ωB97X-D3(BJ) predicts that the reactant adduct in the vapor-phase protolysis step BBr₃ + HCOOH → BBr₂OCHO + HBr (multiplicity = 1) has a B-Br distance (bond that the reaction breaks) of 2.03 Å, a B-Br Mayer bond order (bond that the reaction breaks) of 1.06, a H-O distance (bond that the reaction breaks) of 1.00 Å, a H-O Mayer bond order (bond that the reaction breaks) of 0.84, a B-O distance (bond that the reaction forms) of 1.56 Å and a B-O Mayer bond order (bond that the reaction forms) of 0.79.
ωB97X-D3(BJ) predicts that the transition state of the gas-phase abstraction reaction between BBr₃ and SiCl₃ to give BBr₂ and SiBrCl₃ (doublet pathway) has a B-Br distance (breaking bond) of 2.51 Å, a B-Br Mayer bond order (breaking bond) of 0.35, a Si-Br distance (forming bond) of 2.25 Å and a Si-Br Mayer bond order (forming bond) of 1.03.
ωB97X-D3(BJ) gives gas-phase abstraction from BBr₃ by SiH₃ to form BBr₂ and SiH₃Br a B-Br distance (reacting bond in the first reactant) of 1.89 Å, a B-Br Mayer bond order (reacting bond in the first reactant) of 1.38 and a Hirshfeld charge on the B in the first reactant of 0.09 e.
ωB97X-D3(BJ) predicts that an intermediate minimum on the potential energy surface for the gas-phase ligand exchange ScBr₃ + BH₃ → ScHBr₂ + BH₂Br (on the singlet surface, new bonds made with the old ones still present) has a B-Br distance (bond that the reaction forms) of 2.14 Å and a B-Br Mayer bond order (bond that the reaction forms) of 0.76.
PBE0-D3(BJ) predicts that gaseous BBr3 has a B-Br distance of 1.89 Å.